* HfZrO4 [#7], Sr substitutional on Hf (Sr_Hf), net magnetization 1 μB (q = -1), 0 μB (q = -2): r2SCAN meta-GGA (remark: one charge is never the lowest (negative U); the host also self-traps holes; such energies were too low in their lab check) vertical valence-band-to-defect transition energy, initial charge -1 1.76 eV
* monoclinic Ga2O3, Se substitutional on O (Se_O), at the O site with 3 Ga neighbors (average distance 1.91 Å), spin moment 0 μB in the +2 charge state and 1 μB in the +1 charge state: DD-r²SCAN (remark: a lower electronic state was found; one charge is never the lowest (negative U); the host also self-traps holes; such values missed their lab check) vertical valence-band-to-defect transition energy, initial charge +2 4.97 eV
* zinc-blende GaAs [F-43m], interstitial Rh, net spin 1 μB at charge 0 and 0 μB at charge -1: DD-r²SCAN (remark: such values missed their lab check) vertical photoionization energy for electron emission from charge state -1 0.71 eV, vertical emission energy for radiative capture of a hole by the defect in charge state -1 0.64 eV
* cubic Y2O3 [#206], interstitial O (O_i), net magnetization 1 μB (q = +1), 0 μB (q = 0): r2SCAN meta-GGA (remark: the host also self-traps holes; such energies were too low in their lab check) vertical valence-band-to-defect transition energy, initial charge +1 1.36 eV
* rutile TiO2 [P42/mnm], Co on Ti's site, net spin 3 μB at charge +2 and 2 μB at charge +1: HISS (remark: the same atoms are lower as another defect; one charge is never the lowest (negative U); depends on the cell's size; the host also self-traps holes; such values missed their lab check) vertical valence-band-to-defect transition energy, initial charge +2 2.41 eV
* 4H-SiC [P63mc], S on C's site next to interstitial C, on the hexagonal site of C, net spin 0 μB at charge 0 and 1 μB at charge -1: HSE06 hybrid DFT (remark: it has rearranged away from the named sites; such energies were too low in their lab check) vertical photoionization energy for electron emission from charge state -1 0.60 eV, vertical emission energy for radiative capture of a hole by the defect in charge state -1 2.54 eV
* ZnTe, Te monovacancy (V_Te), net magnetization 0 μB (q = +2), 1 μB (q = +1): r2SCAN meta-GGA (remark: one charge is never the lowest (negative U); such energies were too low in their lab check) vertical photoionization energy for electron emission from charge state +1 1.47 eV, vertical emission energy for radiative capture of a hole by the defect in charge state +1 0.33 eV, vertical valence-band-to-defect transition energy, initial charge +2 1.79 eV
* monoclinic ZrO2 [#14], Ni substitutional on Zr (Ni_Zr), net magnetization 2 μB (q = -2), 1 μB (q = -3): DD-r²SCAN (remark: such values missed their lab check) vertical photoionization energy for electron emission from charge state -3 1.68 eV
* A-type La2O3, Ge substitutional on La (Ge_La), net magnetization 0 μB (q = -1), 1 μB (q = -2): HISS (remark: one charge is never the lowest (negative U); such values missed their lab check) vertical photoionization energy for electron emission from charge state -2 2.58 eV
* tetragonal SrTiO3 [#140], Re substitutional on Ti (Re_Ti), net magnetization 2 μB (q = +1), 3 μB (q = 0): HSE06 hybrid DFT (remark: depends on the cell's size; may include a distortion of the host itself; such energies were too low in their lab check) vertical photoionization energy for electron emission from charge state 0 1.79 eV, vertical emission energy for radiative capture of a hole by the defect in charge state 0 1.56 eV, vertical valence-band-to-defect transition energy, initial charge +1 3.34 eV
* wurtzite AlN [P63mc], Ti on Al's site next to interstitial H, net spin 1 μB at charge +1 and 0 μB at charge 0, in a metastable form at charge 0: HSE06 hybrid DFT (remark: one charge is never the lowest (negative U); a lower electronic state was found; such energies were too low in their lab check) vertical photoionization energy for electron emission from charge state 0 1.66 eV, vertical emission energy for radiative capture of a hole by the defect in charge state 0 3.93 eV
* β-Si3N4, B substitutional on Si complexed with a C substitutional on Si (B_Si–C_Si), net magnetization 1 μB (q = -2), 0 μB (q = -3): HSE06 hybrid DFT (remark: the pair isn't bound at some charges; such energies were too low in their lab check) vertical photoionization energy for electron emission from charge state -3 3.62 eV, vertical emission energy for radiative capture of a hole by the defect in charge state -3 2.15 eV
* cubic Sc2O3 [#206], O monovacancy (V_O), net magnetization 0 μB (q = 0), 1 μB (q = -1): HISS (remark: such values missed their lab check) vertical photoionization energy for electron emission from charge state -1 1.31 eV, vertical emission energy for radiative capture of a hole by the defect in charge state -1 5.34 eV
* alpha-quartz SiO2, Ge substitutional on Si complexed with an interstitial Na atom (Ge_Si–Na_i), spin-polarized, total moment 0 μB at charge state +1 and 1 μB at charge state 0, not the lowest-energy structure but a metastable one at charge state +1: DD-r²SCAN (remark: one charge is never the lowest (negative U); such values missed their lab check) vertical photoionization energy for electron emission from charge state 0 6.17 eV, vertical emission energy for radiative capture of a hole by the defect in charge state 0 4.41 eV
* rutile SnO2, Bi substitutional on Sn (Bi_Sn), net magnetization 0 μB (q = +1), 1 μB (q = 0): DD-r²SCAN (remark: such values missed their lab check) vertical photoionization energy for electron emission from charge state 0 2.11 eV, vertical emission energy for radiative capture of a hole by the defect in charge state 0 1.88 eV
* HfO2 [#29], W substitutional on Hf (W_Hf), net magnetization 2 μB (q = -2), 1 μB (q = -3): HISS (remark: one charge is never the lowest (negative U); such values missed their lab check) vertical photoionization energy for electron emission from charge state -3 2.41 eV, vertical emission energy for radiative capture of a hole by the defect in charge state -3 4.56 eV
* h-BN [#194], N antisite on the B site (N_B), net magnetization 0 μB (q = 0), 1 μB (q = -1): DD-r²SCAN (remark: a lower electronic state was found; the same atoms are lower as another defect; such values missed their lab check) vertical photoionization energy for electron emission from charge state -1 3.59 eV, vertical emission energy for radiative capture of a hole by the defect in charge state -1 3.15 eV